When a 2D slab of Mo4TeSeS6 is calculated with DFT-PBE (remark: doubtful), the ionisation energy is 5.4 eV.
When rock-salt calcium monotelluride(001) (film 12.6 angstroms in thickness) is calculated with DFT-PBEsol, the ionisation energy is 4.7 eV.
When PtSeTe(11-20) (P3m1) (film 3.9 angstroms in thickness) is calculated with DFT-PBEsol, the ionisation energy is 4.7 eV.
We ran PBE+D3(BJ) on a 2D slab of Sc2Te3 (scandium sesquitelluride) (R-3m) (layer count 3) and found that its ionisation energy is 5.1 eV.
We ran BLYP on a 2D slab of Zr2S2SeTe (remark: doubtful) and found that its ionisation energy is 4.7 eV.
We ran DFT (LDA) on a 2D slab of SnSSe (P6_3mc) (1L) (remark: doubtful) and found that its ionisation energy is 6.7 eV.
We ran DFT (LDA) on a 2D slab of InS (indium(II) sulfide) (P6_3/mmc) (layer count 4) and found that its ionisation energy is 6.1 eV.
We ran DFT-HSE06 on α-vanadia(010) (Pmmn) (film 17.5 angstroms in thickness) and found that its ionisation energy is 7.6 eV.
When GaIn2SbAs2(11-20) (P3m1) (film 4.3 angstroms in thickness) is calculated with DFT-PBEsol, the ionisation energy is 5.1 eV.
When a 2D slab of Bi4Sb2Te9 (Cm) (layer count 2) is calculated with PBE+D3(BJ) (remark: doubtful), the ionisation energy is 4.8 eV.
When a 2D slab of BiSbSeTe2 (R3m) (layer count 3) is calculated with DFT-HSE06 (remark: doubtful), the ionisation energy is 5.2 eV.
In the lab, MoO3 (Pnma) shows an ionisation energy of 9.5 eV. We ran DFT-r2SCAN on a 2D slab of α-molybdic oxide (layer count 2) and found that its ionisation energy is 8.8 eV.
In experiments on HgSe (F-43m), the ionisation energy is 5.8 eV (photoelectric threshold). We ran DFT-PBEsol on cinnabar-type mercuric selenide(10-10) (film 13.5 angstroms in thickness) and found that its ionisation energy is 5.6 eV.
We ran DFT (LDA) on the (010) surface of Al2GeSiO7 (Cm) (3.9 Å film) and found that its ionisation energy is 5.8 eV.
In experiments on ZnO (P63mc), the ionisation energy is 7.82 eV (photoemission threshold). We ran DFT-PBEsol on B3 zinc(II) oxide(110) (film 9.7 angstroms in thickness) and found that its ionisation energy is 6.0 eV.
We ran DFT (LDA) on a sheet of BN (Fmm2) (3 layers) and found that its ionisation energy is 6.0 eV.